DFT results

Within MACE-MPA-0 (machine-learned potential), Cu5Co3 (R-3m, #166) is found to have a frequency of the lowest Γ-point optical mode (negative values denote imaginary frequencies) of 45.09 1/cm.

Within DFT-PBEsol, Ti3W4 (Fmm2) is found to have a frequency of the lowest Γ-point optical mode (negative values denote imaginary frequencies) of 16.00 1/cm.

Within PET-OMat-S (machine-learned potential), Zn4PtLa5 (P4/mmm, #123) is found to have a frequency of the lowest Γ-point optical mode (negative values denote imaginary frequencies) of 25.20 1/cm.

Within MACE-MPA-0 (machine-learned potential), CuNiMg2 (Fm-3m, #225) is found to have a frequency of the lowest Γ-point optical mode (negative values denote imaginary frequencies) of 106.6 1/cm.

Within EAM (force field), CuCo5Ti6 (Immm, #71) is found to have a frequency of the lowest Γ-point optical mode (negative values denote imaginary frequencies) of 29.91 1/cm.

Ga3NAsSb (Imm2, #44) was studied in DFT-PBEsol, where its frequency of the lowest Γ-point optical mode (negative values denote imaginary frequencies) equals 43.90 1/cm.

Cu9Ag (P4/mmm, #123) was studied in MEAM (force field), where its frequency of the lowest Γ-point optical mode (negative values denote imaginary frequencies) equals 55.73 1/cm.

Within PET-MAD-S 1.6 (machine-learned potential), Zn5Pd6Y (Cmmm, #65) is found to have a frequency of the lowest Γ-point optical mode (negative values denote imaginary frequencies) of 75.37 1/cm.